Calculated properties

Compound; Symmetry; Functional; Remark; E_f [eV atom⁻¹]; measured
C4GeSi3Sn2; #156; DFT (r2SCAN); doubtful: it includes the strain energy of another functional's geometry; 0.4; -
AlLiSr; #194; SevenNet-l3i5 (machine-learned potential); -; -0.1; -
CdMgGa4O8; F-43m; r2SCAN+D3(BJ); doubtful: it includes the strain energy of another functional's geometry; -2.1; -
PdSi4TiZr2; #6; DFT (r2SCAN); -; -0.7; -
ordered Ta0.5Nb0.5Ru; #123; DFT (PBEsol); doubtful: it includes the strain energy of another functional's geometry; -0.3; -
As3Cd2PSn2; #5; PET-OMat-S (machine-learned potential); -; -0.1; -
HfN4Si2; #6; DFT (PBE); doubtful: it includes the strain energy of another functional's geometry; -1.1; -
ordered Ti0.5Zr0.5O2; #14; DFT (PBEsol); -; -3.3; ZrTiO4 (Pbcn): formation enthalpy -2024.1 kJ/mol (298 K)